Calculated properties

Calculations on a surface Ti atom (bonded to 5 N, and to F of the adsorbate; 0.2 Å above the adsorbate-free surface's top heavy atom; one of 3 alike) beside reacted SF4 (split into FS (on Ti) and 3 × F (on Ti)) on bare TiN(100) (coverage 0.86 per nm²) with r2SCAN+rVV10 (remark: other products may be lower) yield a shortest Ti–N bond of 2.10 angstrom, a Ti-N bond length (max) of 2.29 angstrom and a distance from surface Ti to the bonded F atom of the adsorbate of 1.79 angstrom.